[r2SCAN] VCrIr6 (P-6m2): E_form = -0.4 eV per atom
[r2SCAN+U] CrZrNbO6 (P42nm): modulus of rigidity (G) = 103 GPa, E = 266 GPa, ν = 0.30, mass per unit volume = 5.31 g cm⁻³, K = 216 GPa, Ranganathan–Ostoja-Starzewski anisotropy index = 1.6